ZnCu2GeTeSe3 in P1 was studied in r²SCAN+rVV10, where its mean atomic volume equals 23 Å³ per atom. The (001) facet of Ga3Co4Ge in P4/mmm was studied in RPBE (remark: on (001), nearest to Co), where its RPBE energy barrier for dissociative chemisorption of H2(g) equals 1.13 eV and its DFT-RPBE transition state energy for dissociative chemisorption of H2 equals 1.13 eV. Within r2SCAN, the (11-2) facet of CuLa2S4 in P2_1/c is found to have a specific surface energy of 0.7 J m⁻². BeZrSi in P6_3/mmc was studied in r2SCAN, where its total magnetic moment per atom equals 0.0 μ_B/atom. Within r2SCAN, Ni3Ta2 in P4/nmm is found to have a mean atomic volume of 13 Å³ per atom. Within r2SCAN, Li2RhIn in F-43m is found to have a mean atomic volume of 15 Å³ per atom. The (121) facet of IrNi4 in I4/m was studied in r2SCAN, where its WF equals 5.1 eV. Within r2SCAN, Sc2C in R-3m (no spin) is found to have an E_form of -0.6 eV per atom. Within r2SCAN, AlGa3Ca3 in Imm2 is found to have a rigidity modulus of 26 GPa and a Young's modulus E of 63 GPa. Within r2SCAN, the (11-3) surface of Cu2P7 in C2/m (remark: perhaps lowered by a distortion) is found to have a specific surface energy of 0.7 J m⁻². The (101) facet of Zr6PrSb7O24 in P1 was studied in r2SCAN, where its specific surface energy equals 1.0 J m⁻². The (132) facet of Zn2MoHf3 in Cmmm was studied in r2SCAN, where its WF equals 4.3 eV. Within r2SCAN, the (111) facet of Be2Nb3B4 in Cmmm is found to have a specific surface energy of 2.9 J m⁻². Within r2SCAN, Ta3S4 in P6_3/m is found to have a bulk modulus B of 102 GPa. Within r2SCAN, TiMg16Sr7O24 in Fmm2 is found to have a bulk modulus B of 115 GPa. AlFeHf in Cmcm was studied in r2SCAN, where its density ρ equals 9.21 g cm⁻³, its energy above the convex hull of competing phases equals 7 meV per atom, its cohesive energy equals 5.27 eV per atom and its electronic DOS g(EF) equals 0.40 per eV per atom. orthorhombic SnZnN2 in Pna2_1 was studied in r2SCAN, where its density ρ equals 6.52 g cm⁻³, its energy above the convex hull of competing phases equals -69 meV per atom and its cohesive energy equals 3.64 eV per atom. GaCoFe6 in P4/mmm was studied in r2SCAN, where its bulk modulus B equals 178 GPa. The (10-1) facet of Nb3BiO9 in P2_1/m was studied in r2SCAN, where its specific surface energy equals 0.7 J m⁻². Within r2SCAN, GaTi4N2 in Cmcm is found to have an elongation ratio of the Wulff shape of 1.12, a degree of flatness of the equilibrium particle shape of 1.03, a Wulff area ratio A_{hkl}/A_total for the dominant form of 47 %, an average surface energy of the equilibrium crystal shape of 2.034 J m⁻², a ΔEf (5 nm particle) of -1.167 eV per atom and an equilibrium morphology sphericity of 0.90. ScP3O9 in P-1 was studied in HSE06, where its computed bandgap equals 7.5 eV. Within r2SCAN, Cu8Ti15WO40 in P1 is found to have a bulk modulus B of 161 GPa. Within r²SCAN+rVV10, rhombohedral Tm2C3N6 is found to have a density ρ of 4.54 g cm⁻³ and an energy above the convex hull of competing phases of 17 meV per atom. Within r2SCAN, the (101) facet of GaCd2AgS4 in P2 is found to have a specific surface energy of 0.5 J m⁻². Within the study of doping limits (r²SCAN, against HSE06's band edges), IrSc3O6 in R-3 is found to have an n-type doping limit below the conduction band minimum of 2.33 eV, a p-type pinning energy relative to the VBM of -1.21 eV and a lower of the n-type and p-type doping limits of -1.21 eV. Li in an interstitial position (Li(i)) in tetragonal perovskite HfSrO3 was studied in the study of a defect (r²SCAN, against HSE06's band edges), where its mid-gap defect formation energy in the most favourable chemical-potential limit equals -0.08 eV and its formation energy of the interstitial with the Fermi level at midgap, referenced to the pure element equals -0.08 eV. A neutral Cr-site vacancy (V(Cr)) in Cr3Mg2SbS8 in R-3m (in the chromium-rich limit) was studied in r2SCAN, where its formation enthalpy equals 3.0 eV. Within r2SCAN, a neutral O vacancy in zircon-type ScVO4 in I41/amd is found to have a change in net magnetic moment per vacancy of 0.00 μ_B. HfCuTlSe3 in Cmcm was studied in HSE06, where its computed minimum direct band gap equals 1.28 eV and its computed Eg (with SOC) equals 1.19 eV. Within a search for surface states (r²SCAN), BeGeAs2 in I-42d (remark: may differ on a face or cut of like energy) is found to have a computed surface Eg with a semi-local functional of 0.45 eV. Within r²SCAN+rVV10, η-Sn4Au in Ccce is found to have a total magnetic moment per atom of 0.0 μ_B/atom. Within r2SCAN, Fe2CoPt4Cu in P4mm is found to have a largest atom-resolved magnetic moment of 3.30 μ_B, a Js of 1.04 T, an absolute value of the spin polarization at EF of 53 % and a FM stabilisation energy against the most favourable competing order of 10 meV per magnetic atom.